Calculated properties

We ran r2SCAN on a freestanding 2.98 nm thick membrane with (001) surface orientation, made of titanium disilicide (TiSi2) (space group No. 70) (with a the shortest axis and c the longest, 14 atomic layers, with 5.1 F atoms/nm² adsorbed in an ordered layer on the top face, 300 K, current along [1-10], by projection on atomic spheres) and found that its fraction of the ballistic conductance carried by layer 6 from the top (Ti/Si) is 7.8 %, its fraction of the ballistic conductance carried by layer 7 from the top (Ti/Si) is 7.9 %, its fraction of the ballistic conductance carried by layer 8 from the top (Ti/Si) is 7.7 %, its fraction of the ballistic conductance carried by layer 9 from the top (Ti/Si) is 7.3 %, its fraction of the ballistic conductance carried by layer 10 from the top (Ti/Si) is 6.6 % and its fraction of the ballistic conductance carried by layer 11 from the top (Ti/Si) is 6.3 %.